First-principles data

r²SCAN + SOC run on Zr2Mo3Mn (space group R-3m) finished: magnetic anisotropy energy density = 1.42 MJ/m³, magnetocrystalline energy = 0.95 meV per magnetic atom